formula	space group	system	method	result
BaZn2Si (barium zinc silicide)	P63/mmc	-	HSE	calculated band-gap energy 0.00 eV
Nb3Ru3Ga2	R3m	-	PET-MAD-S 1.6 (machine-learned potential)	formation energy -0.35 eV per atom
TaAs	I41md	+5.4% shear strain between [110] and [001]	r²SCAN	E_strained − E_unstrained 14.40 meV/atom; shearing stress (τ) 5.121 GPa
Au2Nb2S5Se	Cm	-	r²SCAN	mean atomic volume 19.0 Å³/atom
AlBCu2S4	Fmm2	-	HSE	density ρ 3.732 g/cm3; mean nearest-neighbour distance 2.076 angstrom
Rb4SeTe3	Pm	(001) biaxial strain, ε = -1.5%	PET-OMAD-S+D3(BJ) (machine-learned potential)	mean atomic volume 32.6 Å³/atom
Sc4O (scandium oxide)	Cmce	strained +2.4% in shear between [001] and [010]	optPBE-vdW	DOS near EF (about ±0.2 eV) 1.678 states/eV per atom
Ag2BaGeS3Se	P21	ε_biax = -3% in the (100) plane, all other strains zero	HSE	mean nearest-neighbour distance 2.403 angstrom; minimum distance from Se to its nearest neighbors 2.331 angstrom; longest Se–neighbour distance in the first coordination sphere 2.790 angstrom